(110)-oriented MoMnFeAl surface (No. 216), 6.1 Å thick film by MACE-MPA-0 (machine-learned potential) => surface energy γ 2.2 J/m2
B2CS (I-42d), (110) surface, 5.8 Å film by DFT (LDA) (remark: doubtful: it includes the strain energy of another functional's geometry) => surface energy γ 2.0 J/m2
InGa2P2Sb (Imm2), (010) surface, 8.2 Å film by DFT-HSE06 => surface energy γ 0.6 J/m2
LuNbO4 (C2/m), (001) surface, 6.7 Å film by DFT-r2SCAN => surface energy γ 1.2 J/m2
(11-20)-oriented In2AlN3 surface (No. 164), 7.9 Å thick film by PET-OMat-S (machine-learned potential) => surface energy γ 1.5 J/m2
(11-20)-oriented NaICl2 surface (No. 194), 10.9 Å thick film by optB86b-vdW (remark: doubtful: it includes the strain energy of another functional's geometry) => surface energy γ 0.2 J/m2
(001)-oriented SrLaCo surface (No. 63), 9.8 Å thick film by DFT-r2SCAN => surface energy γ 0.5 J/m2
(11-20)-oriented Y2CN2O2 surface (No. 164), 9.2 Å thick film by MACE-MPA-0 (machine-learned potential) => surface energy γ 1.0 J/m2
(11-20)-oriented Al2PAs surface (No. 187), 10.9 Å thick film by PBEsol+D3(BJ) (remark: doubtful: it includes the strain energy of another functional's geometry) => surface energy γ 1.5 J/m2
(100)-oriented CaFeO2Cl surface (No. 12), 4.7 Å thick film by DFT-r2SCAN (remark: not the ground state) => surface energy γ 0.8 J/m2
Mn2Ag2AlS6 (C2/m), (010) surface, 5.1 Å film by DFT-r2SCAN (remark: doubtful: it includes the strain energy of another functional's geometry) => surface energy γ 0.5 J/m2
FeNi5Ga2 (I4/mmm), (100) surface, 3.7 Å film by DFT-PBEsol => surface energy γ 1.9 J/m2
(110)-oriented TiAu2Al surface (No. 225), 11.3 Å thick film by DFT-PBEsol => surface energy γ 1.4 J/m2
(100)-oriented BaMoFeP2 surface (No. 119), 7.7 Å thick film by DFT-PBEsol => surface energy γ 1.5 J/m2
(10-10)-oriented Mg2Ge surface (No. 189), 18.5 Å thick film by DFT-HSE06 (remark: doubtful: it includes the strain energy of another functional's geometry) => surface energy γ 0.9 J/m2
FeCo6Pd (P3m1), (11-20) surface, 3.8 Å film by HSE12 (remark: doubtful: it includes the strain energy of another functional's geometry) => surface energy γ 1.5 J/m2
(001)-oriented InGa2AlO6 surface (No. 15), 10.4 Å thick film by SevenNet-0 (machine-learned potential) => surface energy γ 1.1 J/m2
(110)-oriented ScCu2Al surface (No. 225), 8.7 Å thick film by SOGGA => surface energy γ 1.8 J/m2
(11-20)-oriented Pb2CGe surface (No. 160), 6.1 Å thick film by DFT (LDA) (remark: doubtful: it includes the strain energy of another functional's geometry) => surface energy γ -0.1 J/m2
(100)-oriented HfAuAg surface (No. 129), 10.3 Å thick film by DFT-r2SCAN => surface energy γ 1.7 J/m2
(100)-oriented Fe4Pt4Ni surface (No. 139), 16.1 Å thick film by DFT-r2SCAN => surface energy γ 2.3 J/m2
(110)-oriented Cs2NbBr2I4 surface (No. 12), 6.8 Å thick film by DFT-r2SCAN => surface energy γ 0.1 J/m2
Ga5As3Sb2 (I-4m2), (100) surface, 6.2 Å film by MS-PBEl (remark: doubtful: it includes the strain energy of another functional's geometry) => surface energy γ 0.6 J/m2
(11-20)-oriented YCo2Zn surface (No. 160), 8.0 Å thick film by DFT-HSE06 (remark: doubtful: it includes the strain energy of another functional's geometry) => surface energy γ 1.5 J/m2
RhNi2Te6 (P-31m), (11-20) surface, 6.7 Å film by r2SCAN+rVV10 (remark: doubtful: it includes the strain energy of another functional's geometry) => surface energy γ 0.8 J/m2
(10-10)-oriented Y3NiAl3Ge2 surface (No. 189), 11.9 Å thick film by DFT-HSE06 (remark: doubtful: it includes the strain energy of another functional's geometry) => surface energy γ 1.1 J/m2
ScMnPt2 (I4/mmm), (100) surface, 8.2 Å film by r2SCAN+rVV10 (remark: doubtful: it includes the strain energy of another functional's geometry) => surface energy γ 2.0 J/m2
(110)-oriented W3Mo4 surface (No. 12), 8.6 Å thick film by MACE-MPA-0 (machine-learned potential) => surface energy γ 3.2 J/m2
Sr2SnO2S2 (C2/m), (010) surface, 3.8 Å film by MACE-MPA-0 (machine-learned potential) => surface energy γ 0.5 J/m2
NbNi4 (Imma), (001) surface, 12.2 Å film by DFT-HSE06 (remark: doubtful: it includes the strain energy of another functional's geometry) => surface energy γ 2.3 J/m2
(110)-oriented AgCu9 surface (No. 123), 3.7 Å thick film by MEAM (force field) => surface energy γ 1.2 J/m2
(110)-oriented SrAgBi surface (No. 216), 7.5 Å thick film by DFT-r2SCAN => surface energy γ 0.6 J/m2